First-principles data

Formula	Space group	System	experiment	Theory	Remark	Result
YBiO	P4/nmm	(102) surface	-	r2SCAN	-	work function 4.15 eV
Co5Si3	Pbam	-	-	r2SCAN	-	formation energy -0.35 eV/atom
SrLaAlGeO6(100)	F-43m	-	-	r2SCAN	may be polar	surface energy 1.65 J/m2
SrLaNiO4	Cmcm	(010) surface	-	the study of a molecule's splitting in DFT (r2SCAN, on a path from the gas that only a learned potential relaxed)	on (010)	barrier to splitting gaseous H2O in r2SCAN 0.00 eV
CsVB2O6	Cmc21	-	-	r2SCAN	-	calculated least direct gap 2.84 eV
CoRuSbTe3	P21	-	-	r2SCAN+rVV10	-	density 8.66 g/cm³; energy above competing phases 76 meV/atom; cohesive energy 3.90 eV/atom
Bi4Ti9O18	P-1	-	-	PBEsol	-	shear modulus 20 GPa; Young's modulus 50 GPa
Nb2FeAl3	P63/mmc	-	-	r2SCAN	-	volume 15.1 Å³/atom
Rh3CuGa6	P3m1	(0001) surface	-	r2SCAN	-	surface energy 1.24 J/m2
MgTiN2	Fd-3m	-	-	r2SCAN	-	density 4.26 g/cm³; energy above competing phases -118 meV/atom; cohesive energy 5.56 eV/atom
ScTi8O6(102)	P2/m	-	-	r2SCAN	-	work function 3.54 eV
DyOCl	P4/nmm	-	-	r2SCAN+rVV10	-	hole self-trapping energy 0.54 eV; depth of the self-trapped hole's level 1.44 eV; hole hopping barrier 0.05 eV
Hf10B5Se6(0001)	P-3m1	-	-	r2SCAN	-	surface energy 0.04 J/m2
Mg24Pt16Zn9	R3m	-	-	PBEsol	-	formation energy -0.60 eV/atom
CuRe2O8	P-1	-	-	r2SCAN+U+rVV10	-	density 5.87 g/cm³; energy above competing phases -56 meV/atom
Na8Ba3SrMg4(PO4)8	P-1	-	-	r2SCAN	-	shear modulus 52 GPa; Young's modulus 131 GPa
NaNpO3	Pnma	face: (1 0 1)	-	r2SCAN	-	flatness of the equilibrium shape 1.02; elongation of the equilibrium shape 1
Al8CO4N4	P3	-	-	HSE06	-	calculated band gap 4.58 eV
Cd2GeTe4(211)	P-42m	-	-	r2SCAN+rVV10	may be polar	surface energy 0.49 J/m2
LiGdSiO4	Pnma	interstitial H (H(i))	-	r2SCAN	-	binding energy of one added H atom -2.40 eV; volume that one added H atom takes up 7.0 Å³; change of the cell's net moment with one H atom added 1 μB
SiO2	C2/m	-	SiO2 (phase not stated): band gap 8.8 eV	r2SCAN	-	calculated band gap 6.11 eV
Mg15ZnO16(111)	F-43m	-	-	r2SCAN	perhaps lowered by a distortion	surface energy 1.52 J/m2
PdSe	P42/m	-	-	r2SCAN+rVV10	-	formation energy -0.38 eV/atom
Mg12Pt11Zn4	R-3m	non-spin-polarized	-	r2SCAN	-	volume 16.3 Å³/atom
Y3Zr2Sn3	P63/mcm	(11-20) surface	-	r2SCAN	-	adsorption energy of whole CH4 in r2SCAN -0.39 eV
GeWO4	P21/c	-	-	r2SCAN	-	formation energy -1.94 eV/atom
Sr5Sn2P6	Pbam	-	-	r2SCAN	-	volume 27.1 Å³/atom
Ba6Mg23	Fm-3m	-	-	PBEsol	-	bulk modulus 26 GPa
Rb3TaTe4	I-43m	-	-	r2SCAN+rVV10	-	density 4.73 g/cm³; energy above competing phases 42 meV/atom; cohesive energy 3.54 eV/atom
Si7B5C7	Cm	-	-	r2SCAN	-	bulk modulus 210 GPa
BiAl2O3F3	P63cm	-	-	r2SCAN+D4	-	shear modulus 43 GPa; Young's modulus 108 GPa
Cs5As3O10	C2/c	-	-	r2SCAN+rVV10	-	bulk modulus 29 GPa